Task: estimate the optB88-vdW//rev-vdW-DF2 result for the reaction Ru(CH3NC(CH3)NCH2)(Me-amd)* → Ru(Me-amd)* + CH3NC(CH3)NCH2* on Ru/Si-terminated CsCl-type RuSi(110) (Me-amd: N,N'-dimethylacetamidinate) (remark: this method puts whole depositions too far uphill).
Answer: energy change of the surface reaction, each species adsorbed on its own 0.32 eV

Q: What does G₀W₀@r2SCAN + r2SCAN relaxation energies give for a Se-for-N substitution in α-Si$_{3}$N$_{4}$ (at the 6c position, 3 × Si at ⟨d⟩ = 1.73 Å) (remark: a charge may not be stable; the host's gap may be too narrow; not converged with the cell's size; not checked against measurements)?
A: The (-1/-2) charge transition level above the VBM is 5.53 eV.